Calculated properties

decomposition of adsorbed SiCl3N(C(CH3)(NCH3))(CH3) to adsorbed SiCl2N(C(CH3)(NCH3))(CH3) and an adsorbed chlorine atom on Si-terminated MnP-type RhSi(011) (lattice parameters b < a < c)
functional: rev-vdW-DF2
remark: not checked against measurements; a lower, chelated state may have been missed
surface reaction energy ΔE, each adsorbate in its own cell: -1.75 eV

dissociation of adsorbed CH3CH2CH3 into adsorbed CH3CH2CH2 and H on the Co/Si-terminated CoSi(100) surface
functional: optB88-vdW//rev-vdW-DF2
remark: not checked against measurements
surface reaction energy ΔE, each adsorbate in its own cell: 0.19 eV

hydroxylated monoclinic ZrO2(-111) facet bearing 4.5 bridging OH groups per square nanometer, reaction Ru(chd)(CO)3 → RuC9H8O3* (in which its C bonds to the surface's O; Ru(chd)(CO)3 = tricarbonyl(1,3-cyclohexadiene)ruthenium), simulation cell cross-section 1.33 nm²
functional: optB88-vdW//r²SCAN+rVV10
remark: not checked against measurements
energy of the adsorbed products relative to the separated reactants: -0.35 eV

transfer of one oxygen atom from HCHO* to the surface, leaving CH2*, on Ru(0001) initially covered with 1.9 EtCp groups/nm², cell cross-section 1.59 nm^2
functional: optB88-vdW//rev-vdW-DF2
remark: not checked against measurements
surface reaction energy ΔE, each adsorbate in its own cell: -0.93 eV

amorphous SiO2 with 4.1 OH per nm², reaction [C4H7O2]* + HfCp(NMe2)3 → NMe2* + [C4H7O2]Hf(C5H5)(NMe2)2 (HfCp(NMe2)3 = (cyclopentadienyl)tris(dimethylamido)hafnium) at a full inhibitor layer of butanoic acid (bound by nPrCOOH + OH* → C4H7O2* + H2O; 3.4 per nm²), 1.45 nm² cell
functional: r²SCAN+rVV10
remark: not checked against measurements; one patch of a glass that a learned potential made; the slab has a lower form
energy of the adsorbed products relative to the separated reactants: -1.24 eV
overall reaction energy, separated reactants to separated products: -0.43 eV

bare Mo(110), reaction MoOF4 → MoOF3* + F* at a full inhibitor layer of bis(dimethylamino)dimethylsilane (bound by SiMe2(NMe2)2 → SiC6H17N2* + ½ H2; 2.0 per nm²), 1.54 nm² cell
functional: optB88-vdW//r²SCAN+rVV10
remark: not checked against measurements; the inhibitors move aside, over an unknown barrier
energy of the adsorbed products relative to the separated reactants: -3.75 eV

*SiH4 → *SiH3 + *H on Ir(111) predosed with silicon to 7.8 atoms nm⁻², cell cross-section 1.03 nm^2
functional: r²SCAN+rVV10//rev-vdW-DF2
remark: not checked against measurements
surface reaction energy ΔE, each adsorbate in its own cell: -1.31 eV

the reaction cyclo[CH(Si)CHCHCHCH]* → (Cp)* + Si* on Sc/Si-terminated ScSi(010) (axes c < a < b)
functional: RPBE//rev-vdW-DF2
remark: not checked against measurements; the program warned about an electronic state
surface reaction energy ΔE, each adsorbate in its own cell: -1.54 eV

otherwise H-covered Ge(001)-2×1, with its top layer of Si, reaction Cl* + H* → HCl(g) (recombinative desorption; both atoms leave one Si atom) with both atoms from the first of two neighbouring top atoms that aren't dimerised (SiH-Cl and SiH-H), 2.56 nm² cell
functional: RPBE//r²SCAN+rVV10
remark: not checked against measurements
overall reaction energy, products separated: 1.90 eV
ΔE_rxn (adsorbed products, before desorption): 1.79 eV
desorption energy E_des (gaseous product): 0.11 eV

amorphous InGaZnO4 film surface with an areal OH density of 6.9/nm², reaction SiMe3(NMe2) → SiMe3* + NMe2* (SiMe3(NMe2) = (dimethylamino)trimethylsilane), simulation cell cross-section 1.16 nm²
functional: rev-vdW-DF2//r²SCAN+rVV10
remark: not checked against measurements; one patch of a glass that a learned potential made; the slab has a lower form
energy of the adsorbed products relative to the separated reactants: -1.35 eV

the reaction CH3C(C)NH2* → CH3C(C)NH* + H* on Rh(111)
functional: r²SCAN+rVV10//rev-vdW-DF2
remark: not checked against measurements; the slab's lower magnetic state isn't used
surface reaction energy ΔE, each adsorbate in its own cell: 0.20 eV

(110) ZnF2, ligand transfer F* + HCl → Cl* + HF, which hands Cl to a top Zn atom (originally bonded to 5 F), 1.65 nm^2 surface supercell
functional: ωB97M-V//r²SCAN+rVV10
remark: not checked against measurements
overall reaction energy, separated reactants to separated products: -0.11 eV
energy of the adsorbed product state with respect to the separated reactants: -0.80 eV
desorption energy of the product molecule: 0.68 eV
energy change of reaction at infinite separation of reactants and products, using the lowest-energy form of the surface found: -0.29 eV

Ta(CH3O)2(NH)* + H* → Ta(CH3O)(NH)* + CH3OH* on the N-terminated ε-TaN(10-11) surface
functional: optB88-vdW//rev-vdW-DF2
remark: this method puts whole depositions too far uphill
surface reaction energy ΔE, each adsorbate in its own cell: 2.02 eV

the reaction C2H2* → CHC* + H* on Cu(111)
functional: rev-vdW-DF2
remark: not checked against measurements
surface reaction energy ΔE, each adsorbate in its own cell: 0.64 eV

otherwise H-covered Si(001)-2×1, reaction SiH3* + H* → SiH2* + H2(g) (elimination from an adsorbed fragment; the group's H leaves with the other site's H, and its Si atom bonds to that site) at neighbouring atoms of two dimers in one row (Si-SiH3 and Si-H), 2.36 nm² cell
functional: rev-vdW-DF2//r²SCAN+rVV10
remark: not checked against measurements
overall reaction energy, products separated: 1.13 eV
ΔE_rxn (adsorbed products, before desorption): 1.07 eV
desorption energy E_des (gaseous product): 0.06 eV

SiFI3(a) → SiI3(a) + F(a) on the Si-terminated (111) face of CoSi2
functional: optB88-vdW//rev-vdW-DF2
remark: not checked against measurements
surface reaction energy ΔE, each adsorbate in its own cell: -0.62 eV

amorphous Al2O3 film surface with an areal OH density of 7.2/nm², reaction O-[C4H12NSi]* + Mo(NtBu)2(NMe2)2 → O-Mo(NtBu)2(NMe2)* + [C4H12NSi]NMe2 (Mo(NtBu)2(NMe2)2 = bis(tert-butylimido)bis(dimethylamido)molybdenum) at a full inhibitor layer of bis(dimethylamino)dimethylsilane (bound by SiMe2(NMe2)2 + H* → SiC4H12N* + C2H7N; 1.8 per nm²), simulation cell cross-section 1.11 nm²
functional: ωB97M-V//r²SCAN+rVV10
remark: not checked against measurements; one patch of a glass that a learned potential made; the separated products may be too high; the slab has a lower form
overall reaction energy, separated reactants to separated products: 0.24 eV

a-SiOₓ (x = 1.5, Si44O66 model), reaction Si-Si + NH3 → Si-NH2 + H-Si of one molecule with one Si-Si bond, 3 typical bonds, averaged
functional: rev-vdW-DF2 on r²SCAN+rVV10 geometries
remark: the same calculation in r2SCAN+rVV10 missed its lab check on reaction energies; the glass is a bond-switching model; many such bonds gave no path
reaction energy ΔE referenced to the isolated molecule and the bare glass, negative if favorable: 0.52 eV

hydrogenated amorphous silicon carbonitride (SiCN:H) with 39% H (modelled as Si36N22C28H54), reaction Si-CH3 + H2 → Si-H + CH4 of one molecule with one Si-CH3 bond, at one 1.87 Å bond picked as typical, with the attacked Si bonded to 1 H and 3 C, and the leaving C to 3 H and 1 Si at angles of 105°, 113° and 114° to the bond
functional: r²SCAN on r²SCAN+rVV10 geometries
remark: the same calculation in r2SCAN+rVV10 missed its lab check on reaction energies; the glass is a bond-switching model
E_products − E_reactants (free molecule and empty glass as reactants, byproduct removed to the gas phase): -0.40 eV

aminated monoclinic HfO2(001), with 3.8 bridging NH2 and 3.8 bridging OH per nm², reaction N-H* + HfCl4 → N-HfCl3* + HCl (first ligand exchange), periodic surface cell, 1.06 nm²
functional: ωB97M-V//r²SCAN+rVV10
remark: not checked against measurements; other bonds change too
reaction energy ΔE, separated reactants → separated products: -0.41 eV
pre-desorption reaction energy, from separated reactants to adsorbed products: -0.80 eV
desorption energy E_des (gaseous product): 0.39 eV

surface reaction SiH4_ads + Cl_ads → SiH3_ads + HCl_ads on Si-terminated TaSi2(10-12)
functional: optB88-vdW//rev-vdW-DF2
remark: not checked against measurements
surface reaction energy ΔE, each adsorbate in its own cell: 0.91 eV

Ni(CH3N(CH3)CH2C(CH3)O)* → Ni* + CH3N(CH3)CH2C(CH3)O* over the Al/Ni-terminated NiAl (110) surface
functional: RPBE//rev-vdW-DF2
remark: this method puts whole depositions too far uphill
surface reaction energy ΔE, each adsorbate in its own cell: 0.78 eV

hydrogen-terminated 4H-SiC(0001) surface with one H bonded to each topmost Si, reaction Si-H* + SiMe3(NMe2) → Si-SiMe3* + HNMe2 (SiMe3(NMe2) = (dimethylamino)trimethylsilane), simulation cell cross-section 0.98 nm²
functional: HSE06-D3(BJ)//r²SCAN+rVV10
remark: not checked against measurements; on the hexagonally stacked one of this polytype's two terraces
energy of the adsorbed products relative to the separated reactants: 0.17 eV
overall reaction energy, separated reactants to separated products: 0.52 eV
desorption energy E_des of the gas-phase product: 0.35 eV

amorphous Ta2O5 film surface with an areal OH density of 4.7/nm², reaction [C2H5O]* + Ru(EtCp)2 → EtCp* + [C2H5O]Ru(EtCp) (Ru(EtCp)2 = bis(ethylcyclopentadienyl)ruthenium) at a full inhibitor layer of ethanol (bound by EtOH + OH* → C2H5O* + H2O; 4.7 per nm²), simulation cell cross-section 1.27 nm²
functional: ωB97M-V//r²SCAN+rVV10
remark: not checked against measurements; one patch of a glass that a learned potential made; the separated products may be too high; the slab has a lower form
overall reaction energy, separated reactants to separated products: 2.67 eV

reaction CH3CH(CH3)NCH(O)CHNCH(CH3)CH3* → iPr-dad* + O* on Ni(111), iPr-dad: 1,4-diisopropyl-1,4-diazabutadiene
functional: RPBE//rev-vdW-DF2
remark: not checked against measurements
surface reaction energy ΔE, each adsorbate in its own cell: -0.96 eV

the reaction CHC* + O* → C2* + OH* on Co(0001)
functional: r²SCAN+rVV10//rev-vdW-DF2
remark: not checked against measurements
surface reaction energy ΔE, each adsorbate in its own cell: 0.47 eV

the reaction MoOCl4* → MoOCl3* + Cl* on Mo/N-terminated β-Mo2N(001)
functional: rev-vdW-DF2
remark: this method puts whole depositions too far uphill
surface reaction energy ΔE, each adsorbate in its own cell: -0.97 eV

TiN(111), with a full layer of O in the places of the next N, and H on one O in three, reaction O-H* + MoO2Cl2 → O-MoO2Cl* + HCl (first ligand exchange), periodic surface cell, 0.93 nm²
functional: r²SCAN+rVV10
remark: not checked against measurements
reaction energy ΔE, separated reactants → separated products: -0.26 eV
energy change from the separated reactants to the separated products, at the energetically preferred site found: -0.31 eV
pre-desorption reaction energy, from separated reactants to adsorbed products: -0.72 eV
desorption energy E_des (gaseous product): 0.45 eV

Cu2O(100) slab with 5.6 bridge-bonded OH per nm² (native Cu oxide model), reaction [C2H5O]* + MoCl5 → Cl* + [C2H5O]MoCl4 at a full inhibitor layer of ethanol (bound by EtOH + OH* → C2H5O* + H2O; 5.6 per nm²), less one molecule per cell,, simulation cell cross-section 1.43 nm²
functional: optB88-vdW//r²SCAN+rVV10
remark: not checked against measurements; other bonds change too
overall reaction energy, separated reactants to separated products: -0.72 eV

bare W(110), reaction C4H7O* → C3H7* + CO* at a full inhibitor layer of butanoic acid (bound by nPrCOOH → C4H7O* + O* + ½ H2; 4.0 per nm²), 1.48 nm² cell
functional: RPBE//r²SCAN+rVV10
remark: r2SCAN+rVV10 missed its lab check on layers' densities and losses; the products may lie far above their lowest places
reaction energy ΔE, products in the adsorbed state: 1.86 eV

MgSiO3 in non-crystalline form, reaction Mg-O + HF → Mg-F + H-O of one molecule with one Mg-O bond, r(Mg–O) = 1.86 Å, θ(Mg–O–Si) = 148°, one bond selected for low ETS, attacked Mg CN = 5 (O), leaving O CN = 1 (Si) + 1 (Mg)
functional: rev-vdW-DF2 on r²SCAN+rVV10 geometries
remark: the same calculation in r2SCAN+rVV10 missed its lab check on reaction energies; a learned potential made the glass; the search is unsure in glasses with a metal; the molecule falls apart with no barrier; the attacked bond doesn't fully break
reaction energy ΔE referenced to the isolated molecule and the bare glass, negative if favorable: -0.72 eV

the reaction AlClF2* → AlClF* + F* on Al-terminated Al3Ti(110)
functional: rev-vdW-DF2
remark: this method puts whole depositions too far uphill
surface reaction energy ΔE, each adsorbate in its own cell: 0.50 eV